DFT results

r2SCAN+SOC gives the (010) orthorhombic PdNb3 surface (Cmmm) (8.7 Å thick film) a workfunction of 4.33 eV.

DFT-PBEsol predicts that the Nb_{Ta} defect in rhombohedral Co9MoWTa (R3m) (1-in-4 replacement) has a density of states N(E) averaged over approximately E_F ± 0.4 eV of 0.917 states/eV per atom.

optB88-vdW gives tetragonal Al4Y5La (P4/mmm) a theoretical band gap of 0.00 eV.

v2-sregTM gives the (110) tetragonal GaPdZr2 surface (P4/mmm) (10.7 Å thick film) a workfunction of 3.89 eV.

DFT (LDA) predicts that cubic In2Rh (Fm-3m) has a density of states N(E) averaged over approximately E_F ± 0.2 eV of 0.499 states/eV per atom, a ⟨v_F⟩ of 8.675 10⁵ m/s, a Hill shear modulus of 32.93 GPa, a VRH Young's modulus of 90.42 GPa, a stiffness matrix element C11 of 161.7 GPa and a stiffness matrix element C12 of 97.26 GPa.

DFT-r2SCAN predicts that Sc2Ta5VRu8 (I4/mmm) has a total magnetic moment per atom of 0.15 μB/atom.

DFT-PBEsol predicts that the (11-20) surface of AuAg4In (P3m1) (5.9 Å film) has a workfunction of 4.39 eV.

HISS predicts that tetragonal Ni2PdCo2 (I4/mmm) has a theoretical band gap of 0.00 eV.

DFT-PBEsol gives the Mg_{In} defect (12-fold site) in tetragonal In5CoDy (P4/mmm) (1-in-20 replacement) a lattice constant a of 4.520 Å, a unit cell dimension c of 7.322 Å, an avg. dopant–NN distance (12 neighbors) of 3.162 Å and a ΔV/V (per-atom volumes) of -0.270 %.

DFT-r2SCAN predicts that the (101) tetragonal In4ZnPd surface (P4/mmm) (14.8 Å thick film) has a density of states N(E) averaged over approximately E_F ± 0.2 eV of 0.401 states/eV per atom.

DFT (LDA) gives rhombohedral In2Au4Sb (R-3m) a theoretical band gap of 0.00 eV.

DFT (LDA) predicts that the Au_{Ni} defect (site 2 of 3) in orthorhombic ZnNi4Y2As3 (C222) (1-in-12 replacement) (remark: doubtful: it includes the strain energy of another functional's geometry) has a ΔE_sub of 1.08 eV.

DFT-r2SCAN gives LaZnSi (Cmcm) a lattice constant a of 4.201 Å, a b-axis length of 7.278 Å, a unit cell dimension c of 8.841 Å, a density ρ of 5.710 g/cm³, an avg. NN distance r_NN of 2.711 Å and a mean Si–neighbor distance (3 nearest neighbors) of 2.426 Å.

DFT-r2SCAN gives the Te_{Ti}^0 defect in monoclinic TiCsTe2 (C2/c) (periodic cell with 32 atoms) a mean outward displacement of first-shell atoms from the defect site of 0.277 Å and a largest displacement of a host atom of 0.841 Å.

DFT-PBEsol predicts that tetragonal RuWV4 (P4/mmm) has a stiffness matrix element C33 of 420.7 GPa, a stiffness matrix element C44 of 74.60 GPa, a ν_H of 0.334, an isotropic aggregate V_P of 6.055 km s⁻¹, a v_t (polycrystal) of 3.024 km s⁻¹ and a θ_D from the mean sound velocity of 425.7 K.

DFT-PBEsol predicts that trigonal KCs2I3 (P-3m1) has a formation energy per atom of -1.67 eV/atom.

DFT-r2SCAN gives the Ti_{Mo}^0 defect in cubic CuMoTiZr (F-43m) (periodic cell with 32 atoms) a density of states N(E) averaged over approximately E_F ± 0.4 eV of 0.786 states/eV per atom.

vdW-DF predicts that a film, in (100) orientation, of ZnAgHf (~8 Å thick, indexed on the ordered crystal's axes, outermost Ag replaced by Cu) has a workfunction of 3.39 eV.

DFT-r2SCAN predicts that Mo2RhNi (P4/mmm) has a volume of 13.7 Å³/atom.

DFT-HSE06 predicts that the Rh_{Ir} defect (next to 6 Al, 4 Ir, 2 Ru and 2 Ti) in orthorhombic Al4Ir3Ru3Ti2 (Imm2) (1-in-6 replacement) has a ΔE_sub of -0.18 eV.

DFT-PBEsol predicts that the As_{Se} defect (site 6 of 6) in monoclinic ordered Mg0.375Cd0.625Se (Pm) (1-in-16 replacement) has a net magnetic moment of the simulation cell (spin only) of 0.999 Bohr magnetons and a largest single-site spin moment (m_max) of 0.255 Bohr magnetons.

DFT-HSE06 gives La3Ni4Ga2 (C2/m) (remark: doubtful: it includes the strain energy of another functional's geometry) a formation energy per atom of -0.51 eV/atom.

GFN1-xTB (tight binding) gives the Sc_{Nb} defect in 2H-niobium diselenide (12.5% Sc-doped) (remark: doubtful: the cells may differ in a second way, such as a distortion that only some of them made, so their differences needn't come from the stated change) a density of states N(E) averaged over approximately E_F ± 0.4 eV of 1.054 states/eV per atom.

r2SCAN+rVV10 gives a sheet of TlOCl an electron affinity χ of 6.38 eV.